First-principles data

LDA gives Mo (space group Im-3m) a DOS within ~0.2 eV of EF of 0.633 states/eV per atom, a mean magnitude of the group velocity on the Fermi surface of 8.030 10⁵ m/s, a Voigt–Reuss–Hill shear modulus of 129.3 GPa, a Young's modulus E in the Hill approximation of 339.4 GPa, a c11 of 527.0 GPa and a c12 of 189.8 GPa. In experiments on it, the shear modulus is 120 GPa (polycrystal, arc-cast), the Young's modulus is 330 GPa (bcc, 293 K), the C11 is 460 GPa (single crystal, 293 K, ultrasonic) and the C12 is 176 GPa (single crystal, 293 K, ultrasonic). WC predicts that cerium monosulfide (CeS) (space group Fm3̄m, cubic) (remark: doubtful) has a DOS within ~0.2 eV of EF of 2.084 states/eV per atom. PBEsol predicts that TaTiC (space group P3̄m1, trigonal) has a DOS within ~0.2 eV of EF of 0.877 states/eV per atom. PBE gives NbMoNi₆ (space group P6̄m2, hexagonal) a DOS within ~0.2 eV of EF of 0.723 states/eV per atom. r2SCAN predicts that ordered PtS₀.₅Se₁.₅ (space group P3m1, trigonal) (+1.2% [112̄0] uniaxial strain) (remark: doubtful) has a DOS within ~0.2 eV of EF of 0.155 states/eV per atom. PBE gives LaFe₂Ge₂ (space group I4/mmm, tetragonal) a DOS within ~0.2 eV of EF of 0.808 states/eV per atom. r²SCAN+rVV10 predicts that MoReTe₄ (space group P6̄m2, hexagonal) has a DOS within ~0.2 eV of EF of 0.315 states/eV per atom and a near-EF spin polarization of 78.18 %. r2SCAN gives TlSbPBr (space group R3m, rhombohedral) a DOS within ~0.2 eV of EF of 0.093 states/eV per atom. PBE gives PtNiSi2 (space group Pmc21) (+4.5% shear strain between [100] and [010]) a DOS within ~0.2 eV of EF of 0.247 states/eV per atom. PBEsol predicts that La2GaAl2As (space group Imm2) (+2.4% biaxial strain in the (001) plane, other dimensions held) has a DOS within ~0.2 eV of EF of 0.264 states/eV per atom, an energy difference ΔE with respect to the unstrained lattice of 11.81 meV per atom and a mean in-plane normal stress in the tension-positive convention of 3.292 GPa. PBEsol predicts that a two-dimensional (2D) nanosheet of ordered TaTe₁.₅S₀.₅ (in the Mo₂Te₃S lattice) has a DOS within ~0.2 eV of EF of 0.909 states/eV per atom. PBEsol gives Fe₃Co₂ (space group Fmmm, orthorhombic) (remark: doubtful) a DOS within ~0.2 eV of EF of 1.187 states/eV per atom. TPSS predicts that HfMo3N4 (space group P-3m1) (-4.5% biaxial strain in the (0001) plane) has a DOS within ~0.2 eV of EF of 0.337 states/eV per atom. PBE predicts that CdZnW₂O₆ (space group R3, rhombohedral) has a DOS within ~0.2 eV of EF of 0.455 states/eV per atom. PBE+D3(BJ) gives ScNbSe₄ (space group P6̄m2, hexagonal) (-2.4% isotropic strain within the (0001) plane) a DOS within ~0.2 eV of EF of 0.924 states/eV per atom and a mean in-plane normal stress in the tension-positive convention of -3.460 GPa. PBEsol predicts that CoPd₃ (space group P6₃/mmc, hexagonal) (in the CoNi₃ lattice) has a DOS within ~0.2 eV of EF of 1.101 states/eV per atom, a near-EF spin polarization of -47.66 % and a largest local magnetic moment (spin contribution) of 1.712 Bohr magnetons. In experiments on unstrained CoPd3 (phase not stated), the ordered moment is 2 μB (for Co, neutron diffraction).